First-principles data

## HfTiSi2 (space group P2_1/m), (110) slab, 6.0 Å thick layer
PW91 results
workfunction: 3.09 eV

## fluorite-type LaH2, (110) slab, 7.9 Å thick layer
revPBE+D3(BJ) results
workfunction: 1.73 eV

## NbC, film with its surfaces parallel to the (110) planes, approximately 13 Å thick, with V on the outermost Nb sites
PBEsol results
workfunction: 4.34 eV

## TiMo (space group Cmmm), (010) slab, 11.5 Å thick layer
PBE results
workfunction: 4.65 eV

## SiS2, In on the Si site in a sheet, site fraction 1/8
PBE+D3 results
remark: doubtful
workfunction: 6.52 eV

## Sc2Pt3Si2 (space group Pbam), (010) slab, 13.1 Å thick layer
LDA results
workfunction: 3.92 eV

## TaW2N3 (space group P-62c), (10-10) slab, 13.0 Å thick layer
PBE results
workfunction: 4.35 eV

## Ru, (001) film, about 10 Å thick, with Co for the outermost Ru
LDA results
remark: doubtful
workfunction: 4.86 eV

## Ti5CN4 (space group Immm), (010) surface, 8.5 Å film
PBE results
workfunction: 3.10 eV

## Ti2HfCN2 (space group P-3m1), (10-10) slab, 5.3 Å thick layer
LDA results
workfunction: 4.16 eV

## Nb3V2N5 (space group Amm2), (010) surface, 21.4 Å film
PBEsol results
workfunction: 4.03 eV

## WSTe (space group R3m), isolated sheet, thickness of 3 layers
PBE+D3(BJ) results
remark: doubtful
workfunction: 5.72 eV

## CaBi2 (space group Cmcm), (001) surface, 6.8 Å film
r²SCAN results
workfunction: 3.97 eV

## BaAu2 (space group P6/mmm), (11-20) surface, 9.6 Å film
LDA results
workfunction: 3.55 eV

## WSiGe (space group Pmmn), (010) slab, 8.1 Å thick layer
revPBE results
workfunction: 4.30 eV

## RuRh (space group P-6m2), (11-20) slab, 4.0 Å thick layer
RPBE results
workfunction: 4.38 eV